DFT results

| Compound | Space group | System | Theory | Remark | ¹H Fermi contact coupling [MHz] | ¹H dipolar hyperfine coupling T (A∥ = a$_{iso}$ + 2T) [MHz] | N↑ − N↓ in the atom's Voronoi cell [electrons] |
|---|---|---|---|---|---|---|---|
| HfZrO$_{4}$ (HZO) | Pc | W$_{\mathrm{Hf}}$-H$_{\mathrm{i}}$ associate, polar orthorhombic phase, Hf and Zr in alternate (001) planes, charge -2, spin 1/2, about C1 symmetry, nucleus: H with 1 W at 1.71 Å, 1 Zr at 2.16 Å and 1 Hf at 2.21 Å, part of the defect, 1.71 Å from the atom with the most spin | DD-PBE0 on HSE06 geometries | - | -31.2 | 10.3 | 0.030 |
| baddeleyite-type hafnium oxide | - | In$_{\mathrm{Hf}}$-H$_{\mathrm{i}}$ associate, charge -1, spin 1/2, about C1 symmetry, nucleus: H with 1 O at 0.98 Å and 1 Hf at 2.38 Å, part of the defect, 2.38 Å from the atom with the most spin | PBEsol on HSE06 geometries | this charge is never the stable one | 7.37 | 1.64 | 0.012 |